Calculated properties

Q: What does transition-state theory on optB88-vdW//r2SCAN+rVV10 (no better than guessing on published processes) give for the initial uptake of bis(ethylcyclopentadienyl)ruthenium after the inhibitor methoxytrimethylsilane (100 Pa; a full layer wherever it stays) on clean Ru(0001) vs. SiOCH modelled as methylated a-SiO2 with 2.8 Si-CH3/nm² and 1.4 OH/nm² (precursor at 10 Pa) (remark: r2SCAN+rVV10 missed its lab check on sticking probabilities; first steps on ideal surfaces, not a film's selectivity; one patch of a glass that a learned potential made; the limits are for a further step that takes 1 s or no time; the slab may have a lower form; this approach missed its lab check on selectivity; uptake on Ru(0001) is rough; uptake on SiOCH may be too high)?
A: The lower bound on log10(r_uptake on Ru(0001) / r_uptake on SiOCH) at 150 °C is 3.9 and the upper limit of the common logarithm of the uptake rate on Ru(0001) divided by that on SiOCH, 150 °C is 7.6.